DFT results

DFT-r2SCAN predicts that Pb2Mg(BO3)2 in C2/c, No. 15 has a shear modulus G of 31 GPa and an elastic modulus of 82 GPa.